Computed values

Sr2V3O8(OH) [P21/m]
functional: r2SCAN+U
stiffness coefficient c44: 39.9 GPa
stiffness coefficient c55: 36.5 GPa
stiffness coefficient c66: 43.9 GPa
stiffness coefficient c15: -18.5 GPa
stiffness coefficient c25: -3.3 GPa
stiffness coefficient c35: -4.6 GPa

hexagonal LuPtSn [No. 189]
functional: r²SCAN
imaginary part of the interband dielectric function at 3 eV: 16
imaginary part of the interband dielectric function at 5 eV: 8.4

tetragonal La₂AgAu₃Sn₄ [No. 115]
functional: r²SCAN
CIE L*: 79
redness (a*): 0.00
CIELAB b*: 1
CIELAB chroma: 1

monoclinic SnTaO₃ [No. 5]
functional: r²SCAN
real part of the relative permittivity at 633 nm: 7.9
imaginary part of the dielectric constant at a wavelength of 633 nm: 5.2

V6RhAu [Pm-3]
functional: r²SCAN
volume-normalized absorption cross section of a small nanosphere in water (400–700 nm): 11 μm²/μm³
volume-normalized absorption cross section of a small nanosphere in water (700–1350 nm): 2.7 μm²/μm³

hexagonal La₃FeInS₇ [No. 173]
functional: HSE
computed Eg: 2.65 eV

Ca2Ni3B6 [Cmmm]
functional: r²SCAN
real part of the relative permittivity at 633 nm: -4.0
imaginary part of the dielectric constant at a wavelength of 633 nm: 17

tetragonal Mg₃HfZn₄ [No. 139]
functional: r²SCAN
real part of the relative permittivity at 633 nm: -6.7
imaginary part of the dielectric constant at a wavelength of 633 nm: 24

orthorhombic Ca₂RuO₄ [No. 61]
functional: r²SCAN
Bader volume averaged over Ca sites: 11.9 Å^3
Bader volume averaged over Ru sites: 10.7 Å^3
Bader volume averaged over O sites: 13.7 Å^3

YRuGe2 [P21/m]
functional: r²SCAN
plasma energy ħω_p: 3.52 eV
√⟨v_F²⟩: 5.26 ×10⁵ m/s
ρ0λ product: 22.5 ×10⁻¹⁶ Ω m²
minimum unscreened plasma frequency: 2.36 eV
largest intraband plasma frequency: 4.11 eV
electrical resistivity times electron mean free path (ρ·λ) for transport along the best axis: 17.5 ×10⁻¹⁶ Ω m²

triclinic C₃₂H₂₂F₁₀N₂O₆ [No. 2]
functional: r2SCAN+rVV10
n(N 2p) per atom summed over filled states: 3.6
band center ε_2p − E_VBM of occupied N states: -6.08 eV
n(F 2p) per atom summed over filled states: 5.2
band center ε_2p − E_VBM of occupied F states: -6.51 eV

orthorhombic Bi(TeO₃)F [No. 29]
functional: r²SCAN
electric field gradient Vzz at Bi: -22.5 ×10²¹ V/m²
quadrupole asymmetry parameter for bismuth: 0.15
absolute value of eQV_zz/h at the bismuth nucleus: 229 MHz
highest NQR transition frequency for Bi: 38.1 MHz
electric field gradient Vzz at Te: -46.8 ×10²¹ V/m²
quadrupole asymmetry parameter for tellurium: 0.10

triclinic Ra₂GaHP₄O₁₄ [No. 2]
functional: r²SCAN
energy above hull (E_hull): 0.0 meV per atom
energy of cohesion: 5.37 eV per atom
density ρ: 4.98 g/cm^3
formation energy E_f calculated with spin–orbit coupling (SOC): -2.576 eV per atom

tetragonal PuOI [No. 129]
functional: r2SCAN+rVV10
Bader volume averaged over Pu sites: 19.6 Å^3
Bader volume averaged over O sites: 12.1 Å^3
Bader volume averaged over I sites: 42.7 Å^3

monoclinic LiSr₂Fe₂N₃ [No. 15]
functional: r²SCAN
electron effective mass for density of states calculations: 4.1 m₀
effective density of states in the conduction band at room temperature: 2.1e+20 cm^-3
gap to the next-higher conduction band in the same spin channel: 0.26 eV
hole mass: 0.95 m₀
m*_DOS,h: 1.8 m₀
VB effective density of states at room temperature: 5.9e+19 cm^-3

tetragonal Cr₃RhIr₄ [No. 139]
functional: r²SCAN
stiffness coefficient c11: 425 GPa
stiffness coefficient c12: 177 GPa
stiffness coefficient c13: 179 GPa
stiffness coefficient c33: 393 GPa
stiffness coefficient c44: 217 GPa
stiffness coefficient c66: 219 GPa

monoclinic Ba₃Ga₂Te₆ [No. 15]
functional: HSE
computed Eg: 1.86 eV

orthorhombic La₄SnTeSe₂ [No. 74]
functional: r2SCAN+rVV10
nearest-neighbour La–Se distance: 3.07 Å
nearest-neighbour La–Sn distance: 3.18 Å
nearest-neighbour La–Te distance: 3.23 Å

monoclinic NaTlP₂O₆ [No. 15]
functional: r²SCAN
Bader volume averaged over Na sites: 10.0 Å^3
Bader volume averaged over Tl sites: 27.3 Å^3
Bader volume averaged over P sites: 3.1 Å^3
Bader volume averaged over O sites: 17.4 Å^3

rhombohedral CaFeTi(PO₄)₃ [No. 161]
functional: HSE
computed minimum direct band gap: 4.02 eV

tetragonal ZnGaAlS₄ [No. 82]
functional: r²SCAN
electric field gradient Vzz at S: -8.89 ×10²¹ V/m²
quadrupole asymmetry parameter for sulfur: 0.56
absolute value of eQV_zz/h at the sulfur nucleus: 14.9 MHz
highest NQR transition frequency for S: 7.83 MHz

tetragonal ZrFePt₂ [No. 139]
functional: r²SCAN
V/N: 15.8 Å^3/atom

K2Mn(SeO3)2 [R-3m]
functional: r2SCAN+U
formation energy from the elements: -1.61 eV per atom

monoclinic Ba₂Mg(OH)₆ [No. 14]
functional: r²SCAN
nearest-neighbour O–H distance: 0.96 Å
nearest-neighbour Mg–O distance: 2.06 Å
nearest-neighbour Ba–O distance: 2.70 Å